First-principles data

- V_Si near the pseudomorphic Ge/Si(001) interface, d = 7.5 Å into Si from interface 1, 4 bonded Si neighbours: r2SCAN meta-GGA (remark: one site in one model; one charge is only metastable; the same calculation in HSE06 missed its lab check) thermodynamic charge-state transition energy (0/-1) from the top of the germanium valence band -0.37 eV, thermodynamic charge-state transition energy (-1/-2) from the top of the germanium valence band -0.27 eV
- W on Ti sites of the (131) twin boundary in the C54 polymorph of TiSi2, solute density 1.37 per nm², axis labels chosen so that a < b < c: r2SCAN meta-GGA (remark: the solute's site lies off the boundary plane) smallest distance between an tungsten atom and any silicon atom 2.55 Å, smallest distance between an tungsten atom and any titanium atom 3.15 Å, Bader partial charge on the W solute 0.16 e, normal expansion relative to the clean grain boundary -0.02 Å
- RuSi in Pm-3m, under a constant hydrostatic tension of 2 GPa, in tension along [100], other stresses relaxed, stress and strain counted from the hydrostatic state: r2SCAN meta-GGA lateral strain in the [010] direction at 1% elongation -0.2 %, lateral strain in the [010] direction at 2.5% elongation -0.5 %, lateral strain in the [010] direction at 5% elongation -1.0 %, lateral strain in the [010] direction at 7.5% elongation -1.5 %
- SiO2 on Si3N4, interstitial O (charge +1; spin moment 1 μB; 0.6 Å into the amorphous Si3N4 from the interface; nearest its centre are O at 0.0 Å, Si at 1.6 Å and Si at 1.6 Å) in a stack: PBEsol on HSE06 geometries (remark: atoms' shifts narrowly missed their lab check; one small model of the interface) defect-induced Si 2p core-level binding energy shift (initial-state approximation, single atom at 1.6 Å from the defect centre, lower-valued of 2 groups there) 0.51 eV, defect-induced Si 2p XPS binding energy shift in the initial-state approximation for the one atom of the higher-valued of 2 types located 1.6 Å from the center of the defect 0.83 eV, initial-state shift in the 1s binding energy of one nitrogen atom caused by the defect centered 2.5 Å away 2.69 eV, defect-induced O 1s core-level binding energy shift (initial-state approximation, single atom at 2.5 Å from the defect centre, lower-valued of 2 groups there) 0.21 eV, defect-induced O 1s XPS binding energy shift in the initial-state approximation for the one atom of the higher-valued of 2 types located 2.5 Å from the center of the defect 0.40 eV, initial-state shift in the 1s binding energy of one nitrogen atom caused by the defect centered 2.7 Å away 0.44 eV
- the gas-phase protolysis NiCl2 + PH3 → Ni(PH2)Cl + HCl: ωB97X-D3(BJ) length of the new nickel–phosphorus bond in the first reaction product 2.14 Å, Mayer bond order of the first product's new nickel–phosphorus bond 1.20, charge on Ni in the first product from Hirshfeld population analysis 0.27 e, d(H–Cl) of the new bond in the second product 1.28 Å, Mayer bond order between the newly bonded H and Cl atoms in the second product 0.99
- hydroxylated m-HfO2(001) at a bridging OH coverage of 7.6 nm⁻², surface Hf atom (bonded to 6 O, and to F of the adsorbate; 1.1 Å below the adsorbate-free surface's top heavy atom) beside intact adsorbed XeF2, adsorption density 0.95 nm⁻²: HSE06 ΔSCF on r²SCAN+rVV10 geometries (remark: its lab check passed, but had no case like this; at best metastable, as a reacted form is lower; less sure for a transition metal in a compound) binding energy offset of the hafnium 4f7/2 photoemission peak from the substrate's own peak 0.05 eV
- amorphous ternary oxide containing gallium and zinc in a mole ratio of 2 to 1, O atom (bonded to 3 Ga; 2.97 Å from the defect) at an O vacancy (charge +2; the missing O was bonded to 2 Ga and 1 Zn; nearest metals Ga at 2.0 Å, Ga at 2.3 Å, Zn at 2.5 Å, Ga at 3.1 Å and Ga at 3.4 Å): HSE06 on r²SCAN geometries (remark: such values missed their lab check; a learned potential made the glass; includes a lasting rearrangement of the glass) ¹⁷O NMR quadrupolar coupling parameter C_Q 6.17 MHz
- Si(GeH3)2(OH)-GeH3 + OH⁻ + N(CH3)4⁺ reaction (aqueous, Si-Ge cleavage, SiGe cluster model), explicit solvation by 3 extra waters, 1 molar etchant in preassociated form, associative channel: ωB97M-V/C-PCM//B3LYP-D4 (remark: this method missed its lab check; ωB97M-V's barriers for Ge and SiGe are far above those from measured etch rates) Δ‡G at 25 °C (greatest increase from the reactants or any preceding local minimum) 44.5 kJ mol⁻¹, per-bond log10 TST rate (rate in s⁻¹) for 1 M preassociated etchant at T = 25 °C 5.0
- interstitial hydrogen close to the interface between Al2SiO5 and GaN(0001), Al2SiO5/GaN(000-1) (N face) interface 2, 0.3 Å into the GaN, 1 N bonded at q = +1, 1 Si bonded at q = -1: HSE06 hybrid DFT (remark: one site in one model) net spin magnetic moment in charge state +1 0.00 Bohr magnetons, nearest-neighbor distance of the H atom, to N, charge state +1 1.013 Å, IAO partial charge on H (charge state +1) 0.28 e
- amorphous ternary oxide containing gallium and zinc in a mole ratio of 5 to 1, O atom (bonded to 2 Ga and 1 Zn; 2.81 Å from the defect) at interstitial H (charge -1; as H on metal; nearest metals Ga at 1.5 Å, Zn at 2.1 Å, Ga at 2.5 Å, Ga at 2.8 Å and Ga at 2.9 Å): HSE06 on r²SCAN geometries (remark: such values missed their lab check; a learned potential made the glass; usually not the lowest form at this charge) ¹⁷O NMR quadrupolar coupling parameter C_Q 6.11 MHz
- amorphous ternary oxide containing gallium and zinc in a mole ratio of 1 to 1, O atom (neighbours Ga at 1.84 Å (which has 4 O), Zn at 1.99 Å (5 O), Zn at 2.05 Å (4 O), Zn at 2.11 Å (4 O)), quenched structure 7, no defects: LAK ΔSCF on r²SCAN geometries (remark: not checked against measurements; a learned potential made the glass) core-electron binding energy shift ΔCEBE of O 1s from the O mean in the defect-free film -0.19 eV
- ferroelectric LiNbO3 in R3c, Ba on Li's site: HSE06 hybrid DFT (remark: a further charge may be stable; this method missed its lab check) highest stable charge state 1 e, lowest value of q among the stable charge states 0.00 e
- reaction Al(CH3CH(CH2)CH3)3* → Al(CH3CH(CH2)CH3)2* + CH3CH(CH2)CH3* on Al-terminated RuAl(100) precovered with 1.9 tmm per nm², 1.61 nm² cell, tmm: trimethylenemethane: rev-vdW-DF2 (remark: this method missed its lab check on clean surfaces' barriers) reaction barrier measured from the adsorbed reactant 0.80 eV
- zincblende boron monophosphide in F-43m, no. 216, Ni_B center, q = +1: r2SCAN meta-GGA (remark: rough, as its electronic state depends on the k-points) on-site spring constant k_min of nickel in the most compliant direction 14.8 eV/Å², Ni self-force constant in the principal direction of intermediate stiffness 15.1 eV/Å², on-site IFC of Ni (stiffest axis) 26.4 eV/Å²
- dissociation of adsorbed AlFI into AlI* and F* on Al-terminated Ni2Al3(10-11): harmonic transition-state theory on RPBE//rev-vdW-DF2 log10 of the forward rate coefficient in s⁻¹ at 200 °C 9.1, log10 of the forward rate coefficient in s⁻¹ at 300 °C 9.6, log10 of the forward rate coefficient in s⁻¹ at 400 °C 10.0, base-10 logarithm of the per-site reverse rate constant in s⁻¹ at 300 °C and unit coverages 6.1
- AlN (aluminium nitride), (Vac_N–Li_Al) defect complex, charge 0, spin 1/2, about Cs symmetry, nucleus: Al with 3 N at 1.82 to 1.84 Å, 3.45 Å from the atom with the most spin: PBEsol on HSE06 geometries (remark: the isotropic part lacks core polarization) isotropic hyperfine parameter a for ²⁷Al 19.6 MHz, ²⁷Al dipolar hyperfine coupling b (A∥ = a_iso + 2b) 7.98 MHz
- Si2N2O on Si(001), O atom (bonded to 2 Si at 1.58 to 1.61 Å with an angle of 147°; 3.0 Å from the defect's centre; 2.6 Å into the amorphous Si2N2O from the interface) at a Si dangling bond (backed by two N and one O) with added F (charge 0; 3.2 Å into the amorphous Si2N2O from the interface) in a stack: HSE06 ΔSCF (remark: atoms' shifts narrowly missed their lab check; one small model of the interface) O 1s binding energy shift relative to the average inside the defect-free amorphous Si2N2O -0.16 eV
- CH3C(ads) → CH3(ads) + C(ads) on mixed-terminated (Si/Ti) Ti5Si3(0001): rev-vdW-DF2 (remark: this method missed its lab check; the program warned about an electronic state; the barrier may be far too high, as the top wasn't joined to the reactant; no saddle, as the path falls straight to the products) barrier along the proposed path, relative to the adsorbed reactant 0.88 eV
- unfunctionalized NiAl(110), ordered monolayer of the thiol C11H25NS (R-SH → RS* + ½ H2, R = 11-aminoundecyl): optB88-vdW on rev-vdW-DF2 geometries (remark: not checked against measurements; a small difference, which magnifies errors) energy change per molecule added on taking the packing density from 3.46 to 4.33 per nm² (negative if energy is released) -2.1 eV
- zircon (ZrSiO4), (Vac_O–La_Zr) defect complex, charge 0, spin 1/2, about Cs symmetry, nucleus: Si with 3 O at 1.61 to 1.62 Å, with the most spin: r²SCAN on HSE06 geometries (remark: this charge is never the stable one) ∫(ρ↑ − ρ↓) dV over the atom's Voronoi cell 0.543 electrons
- the aqueous cleavage of the Si-O bond of SiF3-OGa(OH)2(H2O) (a cluster model of a silicate of Ga) by HF, 3 further explicit waters, etchant at 1 mol/L, associative path: ωB97M-V/C-PCM//B3LYP-D4 (remark: this method missed its lab check; includes the metal's uptake of water; the metal may hold too few waters; forms with a further bridge, which can be much lower, were left out) Gibbs free energy of association of the separated reactants into the reactant complex at 25 °C -11.4 kJ mol⁻¹, activation free energy from the separated reactants to the first transition state (Si–F bond formation) at 25 °C 3.0 kJ mol⁻¹, ΔG for forming the first intermediate, an adduct, from the separate reactants at 25 °C -24.1 kJ mol⁻¹, Gibbs free energy of the second transition state (H transfer) relative to the separated reactants at 25 °C -13.5 kJ mol⁻¹, Gibbs free energy of the second intermediate (adduct) relative to the separated reactants at 25 °C -17.3 kJ mol⁻¹, ΔG(TS3, Si–O formation) vs. separated reactants at 25 °C -4.2 kJ mol⁻¹
- aqueous-phase Ti–O bond scission by HF + H3O⁺ in the TiO2 model cluster Ti(OH)2F-OTi(OH)3, 3 extra explicit H2O, [preassociated etchant] = 1 M, via initial coordination of the entering group to the metal: r²SCAN-D4/SMD//B3LYP-D4 (remark: this method missed its lab check; the change with temperature is unreliable; the metal has fewer neighbors than in many solids, so may react far more easily than its film; the metal may hold too few waters; ωB97M-V's barriers on metals are below measured ones; forms with a further bridge, which can be much lower, were left out) per-bond log10 TST rate (rate in s⁻¹) for 1 M preassociated etchant at T = 80 °C 3.1
- N interstitial near the amorphous HfO2/amorphous In3GaZn2O8 interface, 0.6 Å into the amorphous In3GaZn2O8 from interface 2, bonded to 2 O at charge +3, bonded to 2 Hf + 1 In + 1 O at charge -1: HSE06 hybrid DFT (remark: one site in one model; a metastable level; the glass itself may hold the carrier; includes a wider rearrangement of the stack; not converged with the cell's size; this method missed its lab check) (+2/0) charge transition level above the VBM of amorphous In3GaZn2O8 2.00 eV
- 4H-carborundum, (O_i–Be_Si) defect complex, 4H polytype, charge -1, spin 1/2, on the quasi-cubic site of Si, about Cs symmetry, nucleus: Si with 4 C at 1.81 to 1.88 Å, 1.81 Å from the atom with the most spin, mean of 2 alike: PBEsol on HSE06 geometries (remark: the isotropic part lacks core polarization) ²⁹Si isotropic hf coupling (Axx + Ayy + Azz)/3 25.8 MHz, A_dip(²⁹Si) (A∥ = A_iso + 2A_dip) 0.73 MHz